HSE06 gives Al3GaSb4 (space group P-43m, #215) a calculated E_g of 1.12 eV. Boltzmann equation in PET-OMat, on a structure that the potential relaxed and DFT didn't predicts that Ho3TaO7 (space group P21/c) (temperature: 300) has a mean lattice thermal conductivity κ_L at 300 K (BTE, machine learning potential) of 1.90 W m⁻¹ K⁻¹, a lattice contribution to the thermal conductivity at 300 K, maximum over all directions (Boltzmann transport, machine-learnt potential) of 2.58 W m⁻¹ K⁻¹, a phonon thermal conductivity κ_ph in the direction where it is lowest, from the Boltzmann equation with an ML potential at 300 K of 1.41 W m⁻¹ K⁻¹, a κ_L,max/κ_L,min at 300 K (MLIP, BTE) of 1.83, an average isotopically pure lattice thermal conductivity at 300 K (BTE, machine-learning potential) of 1.90 W m⁻¹ K⁻¹ and an average fractional linewidth Γ/ω at T = 300 K from the phonon BTE with an ML potential of 2.87 %. r2SCAN+rVV10 predicts that LuLi3At6 (space group C2/m, #12) has a volume per atom of 35.1 Å3/atom. SCAN gives TiPb6O8 (space group P2_1/c, #14) a magnetization M of 0.00 μB/atom. As measured, ScAlO3 (GdFeO3-type perovskite, Pnma) has a bulk modulus of 218 GPa (isothermal, from high-pressure compression). r²SCAN predicts that scandium orthoaluminate (space group R3m, #160) has a bulk modulus of 212 GPa. PBEsol gives Ga6ON5 (space group P3m1) a magnetization M of 0.00 μB/atom. r²SCAN predicts that AgPd2HfLi2 (space group P4/mmm, #123) has a magnetization M of 0.00 μB/atom. Boltzmann equation in r2SCAN gives Al2CdGeP4 (space group I-42m, #121) (temperature: 300) a r2SCAN direction-averaged lattice thermal conductivity κ_L at 300 K of 20.7 W m⁻¹ K⁻¹, a lattice contribution to the thermal conductivity along the least conducting axis at 300 K, calculated by solving the BTE with the r²SCAN functional of 18.67 W m⁻¹ K⁻¹, a ratio of largest to smallest principal lattice thermal conductivity at 300 K from the phonon Boltzmann equation at the r²SCAN level of 1.16, a mean phonon Γ/ω at 300 K (r2SCAN BTE) of 0.55 % and a relative coherence contribution to the lattice thermal conductivity at 300 K (BTE, r2SCAN) of 0.42 %. r²SCAN gives TiW2Re (space group F-43m) a formation enthalpy of -0.24 eV per atom. r²SCAN predicts that AlGa4 (space group R-3, #148) has a calculated E_g of 0.00 eV. phonons alone in r2SCAN, at 300 K predicts that Y2Cu3Ga5 (space group P4mm) has an electron λ_mfp (300 K, r2SCAN) of 8.5 nm. vdW-DF3-opt2 gives Mo2SnO8 (space group C2, #5) a ρ of 5.12 g/cm^3 and an E_hull (compound itself excluded from the hull) of 90 meV atom⁻¹.